Simulation summary

Formula, Space group, Theory, Conduction-band effective mass [m_e]
Cs2CdSnTeSe3, Cm, optB88-vdW, 0.26